| crystal | space group | case | theory | remark | result |
|---|---|---|---|---|---|
| 4H-carborundum | - | C–C defect pair (C_i–C_i), 4H polytype, charge +2, Cs symmetry, local vibrational mode: the highest of 4, shared by the defect's C and C | DFT (r2SCAN) | - | KE(C)/KE(mode) for one of the defect's two C atoms 0.61; fraction of the mode's kinetic energy on the other of the two defect C atoms 0.28; fraction of the mode's kinetic energy on one C atom 1.36 Å from the defect C atom 0.09; inclination to the c axis of the motion of one atom of the defect's carbon pair 36 ° |
| low quartz (silicon(IV) oxide) | - | Li–B defect pair (Li_i–B_Si), charge 0, C1 but nearly C2 symmetry, local vibrational mode: the 4th highest of 4, in a phonon gap | DFT (r2SCAN) | may lie within the host's longitudinal optical band | kinetic energy distribution (KED) fraction for the more weakly contributing of 2 O atoms located 1.44 Å from the defect B 0.02; tilt of the defect B atom's oscillation direction away from the c-axis 88 ° |
| β-trisilicon tetranitride | - | Mg–Hf defect pair (Mg_Si–Hf_Si), charge -2, C1 but nearly Cs symmetry, local vibrational mode: the 4th highest of 4, mostly of atoms other than the defect's Mg, in a phonon gap | DFT (r2SCAN) | may lie within the host's longitudinal optical band | normalized kinetic energy distribution (KED) weight in the mode for a neighboring N atom 1.93 Å away from the defect's Mg 0.62; mode KE fraction on one nearby Si 0.06; proportion of the vibrational mode's kinetic energy localised on the magnesium of the defect 0.05; mode KE fraction on one nearby Hf 0.03 |
| elemental silicon | - | C–In defect pair (C_i–In_Si), charge -1, Cs symmetry, local vibrational mode: the 2nd highest of 3 | DFT (r2SCAN) | - | proportion of the vibrational mode's kinetic energy localised on the carbon of the defect 0.71; fraction of the mode's kinetic energy on a Si atom 1.76 Å from the defect's C atom 0.19; fraction of the mode's kinetic energy on a Si atom 1.78 Å from the defect's C atom 0.09; angle between ⟨100⟩ and the displacement of the defect C atom 23 ° |
| polar orthorhombic hafnium(IV) oxide | #29 | Ti–C defect pair (Ti_Hf–C_O), charge -2, at a 4-fold site of O, C1 symmetry, local vibrational mode: the only one, mainly a stretch of Ti-C | DFT (r2SCAN) | - | proportion of the vibrational mode's kinetic energy localised on the carbon of the defect 0.81; fraction of the mode's kinetic energy on a Ti atom 1.86 Å from the defect's C atom 0.07; normalized kinetic energy distribution (KED) weight in the mode for a neighboring O atom 2.66 Å away from the defect's C 0.02 |
| α-aluminum(III) oxide | - | substitutional C impurity at the Al site (C_Al), charge +3, C1 but nearly C3 symmetry, local vibrational mode: the 2nd highest of 3 | DFT (r2SCAN) | - | proportion of the vibrational mode's kinetic energy localised on the carbon of the defect 0.75; fractional contribution to the mode's kinetic energy from the largest contributor of 3 oxygen atoms 1.30 Å from the defect's carbon 0.14; fraction of the mode's kinetic energy on an O atom 1.30 Å from the defect's C (2nd largest fraction among 3 such atoms) 0.06; KE(O)/KE(mode) for O at 1.30 Å from defect C (3rd highest ratio of 3 such atoms) 0.03; tilt of the defect C atom's oscillation direction away from the c-axis 88 ° |